First-principles data

Q: What does DFT-r2SCAN give for CuZnP in F-43m?
A: The static dielectric constant κ is 37.1.